First-principles data

Within TASK on r2SCAN geometries, β-Ga2O3 (C2/m) with Mn on 4.17% of the Ga sites (1.6×10²¹ cm⁻³) (periodic array of neutral dopants, site beside 6 O, at the undoped r2SCAN lattice, site symmetry m, no spin-orbit coupling) (remark: not checked against measurements; another form is close in energy, and other methods may prefer it) is found to have a calculated average energy of the second-lowest in-gap majority-spin Mn d state, referenced to the valence band maximum of 2.44 eV, a calculated bottom of the second-lowest majority-spin Mn d level in the gap (above the valence band edge) of 2.37 eV, a calculated top of the second-lowest majority-spin Mn d level in the gap (above the valence band edge) of 2.49 eV, a filling of the second-lowest in-gap Mn d level (majority spin) of 0.0 % and a share on Mn of the second-lowest majority-spin Mn d level in the gap of 61 %.